Computed values

Task: estimate the PBEsol result for the tantalum–vacancy pair (TaAu–VAu) in fcc gold (at the energy minimum of the migration path) (remark: this method missed its lab check).
Answer: lowest principal value of the elastic dipole (positive if it expands the crystal) -7.7 eV, middle principal value of the elastic dipole (positive if it expands the crystal) -7.2 eV and highest principal value of the elastic dipole (positive if it expands the crystal) -7.2 eV

Q: What does rev-vdW-DF2 give for an ordered monolayer of the carboxylic acid C9H18O2 (R-COOH → RCOO* + H*, R = octyl, H* on a surface anion) on clean (101) facet of anatase-phase TiO$_2$ (packing density 5.17 molecules/nm², 2 per supercell) (remark: this kind of calculation missed its lab check; such tilts were far too large)?
A: The mean tilt of the tails from the surface normal is 28.5 degrees.

Q: What does RPBE//rev-vdW-DF2 give for RuF5 adsorbed on Al-terminated RuAl(100) precovered with 14.9 H per nm² (1.07 nm² of surface per periodic cell) (remark: the same calculation in rev-vdW-DF2 missed its lab check on clean surfaces; the layer rearranges into a higher form than its reference, and a lower one may exist)?
A: The adsorption energy (negative if bound) is -7.74 eV.

Task: estimate the DD-PBE0 on HSE06 geometries result for the beryllium-hydrogen pair (Be$_{Si}$–H$_{i}$) in 4H-silicon carbide (polytype 4H, quasicubic (k) site of the Si sublattice, defect charge 0, total spin 1/2, local symmetry ≈ C1).
Answer: net spin on all the Be atoms 0.04 electrons, net spin on all the C atoms 0.91 electrons, net spin on all the H atoms 0.00 electrons and net spin on all the Si atoms 0.05 electrons